First-principles data

DFT-PBEsol run on C5 Mo2 Ta1 W2 in P3m1, neutral missing tungsten atom (site 1 of 2), vs. pure elements, 40 atoms/cell finished: formation energy = 6.4 eV
DFT-PBEsol run on SiGe3 in P-6m2, neutral Ge vacancy (site 3 of 3), 32-atom cell, Si-rich (remark: doubtful) finished: formation energy = 2.2 eV
DFT (LDA) run on Ag1 Br4 Sb1 in P2/m, neutral missing silver atom, vs. pure elements, 24 atoms/cell (remark: doubtful: it includes the strain energy of another functional's geometry) finished: formation energy = 0.5 eV
WC run on Ge5C in P-1, neutral C vacancy, 24-atom cell, Ge-rich (remark: doubtful: it includes the strain energy of another functional's geometry) finished: formation energy = 1.1 eV
DFT-PBE run on B2 Mg1 Si2 in P21/c, neutral silicon antisite on the magnesium site, vs. pure elements, 30 atoms/cell (remark: doubtful: it includes the strain energy of another functional's geometry) finished: formation energy = 0.7 eV
DFT-r2SCAN run on rhombohedral LaAlO3 in R-3c, neutral Al vacancy, 40-atom cell, from the pure elements (remark: doubtful: it includes the strain energy of another functional's geometry) finished: formation energy = 13.5 eV
DFT-PBEsol run on Se1 Te1 W1 in P-3m1, neutral selenium antisite on the tungsten site, vs. pure elements, 24 atoms/cell (remark: doubtful: it includes the strain energy of another functional's geometry) finished: formation energy = 3.2 eV
optB88-vdW run on TiMoSe4 in P-6m2, neutral Mo vacancy, 24-atom cell, from the pure elements (remark: doubtful: it includes the strain energy of another functional's geometry) finished: formation energy = 4.8 eV
DFT-PBE run on Mg3CdZn2O6 in Cm, neutral Mg-on-Zn antisite (site 2 of 2), 36-atom cell, from the pure elements finished: formation energy = -2.4 eV
DFT (LDA) run on As1 Ga2 In1 Sb2 in P3m1, neutral missing antimony atom (next to 4 Ga), vs. pure elements, 24 atoms/cell (remark: doubtful: it includes the strain energy of another functional's geometry) finished: formation energy = 2.9 eV
DFT-PBEsol run on N3 Sc2 Y1 in Pmmm, neutral missing nitrogen atom (site 1 of 4), vs. pure elements, 24 atoms/cell finished: formation energy = 3.4 eV
PBE+D3(BJ) run on 2H-SiC in P63mc, neutral Si vacancy, 36-atom cell, Si-rich (remark: doubtful: it includes the strain energy of another functional's geometry) finished: formation energy = 7.8 eV
DFT-r2SCAN run on Ba2 Bi1 Cl2 O4 Sb1 in Amm2, neutral missing barium atom (site 1 of 2), vs. pure elements, 30 atoms/cell finished: formation energy = 8.7 eV
DFT-r2SCAN run on Cd5 Hg1 S6 in P3m1, neutral mercury antisite on the cadmium site (site 4 of 5), vs. pure elements, 36 atoms/cell finished: formation energy = 1.2 eV
DFT-PBEsol run on Hf4 N3 in R3m, neutral missing hafnium atom (site 1 of 4), supercell size: 28 atoms, chemical potential limit: Hf-rich finished: formation energy = 3.5 eV
PET-OMat-S (machine-learned potential) run on Ga4 Li2 Pt1 Rh1 in R-3m, neutral missing lithium atom, vs. pure elements, 32 atoms/cell finished: formation energy = 0.6 eV
r²SCAN+rVV10 run on TeSe in P3221, neutral Se vacancy, 24-atom cell, Se-rich (remark: doubtful: it includes the strain energy of another functional's geometry) finished: formation energy = 0.8 eV
AM05 run on A15 Mo3Ge, neutral missing germanium atom, supercell size: 32 atoms, chemical potential limit: Mo-rich (remark: doubtful: it includes the strain energy of another functional's geometry) finished: formation energy = 2.3 eV
DFT-r2SCAN run on I2 Mg1, neutral missing magnesium atom in a sheet, supercell size: 36 atoms, chemical potential limit: I-rich (remark: doubtful: it includes the strain energy of another functional's geometry) finished: formation energy = 1.3 eV
r²SCAN+rVV10 run on Mn2 Ni1 O3 in P-3m1, neutral interstitial oxygen, vs. pure elements, 48 atoms/cell (remark: doubtful: it includes the strain energy of another functional's geometry) finished: formation energy = 0.9 eV
PET-OMat-S+D3(BJ) (machine-learned potential) run on HfSSe in P2/m, neutral S-on-Se antisite, 24-atom cell, from the pure elements finished: formation energy = -0.6 eV
DFT (LDA) run on ZrSeTe in P-6m2, neutral Se vacancy, 24-atom cell, from the pure elements (remark: doubtful: it includes the strain energy of another functional's geometry) finished: formation energy = 1.9 eV
DFT-PBEsol run on Ge2 Si5 in Cm, neutral missing germanium atom (site 3 of 4), supercell size: 42 atoms, chemical potential limit: Si-rich (remark: doubtful) finished: formation energy = 3.0 eV
DFT-PBEsol run on C1 N1 Zr2 in P4/nmm, neutral carbon antisite on the nitrogen site, vs. pure elements, 32 atoms/cell finished: formation energy = 2.0 eV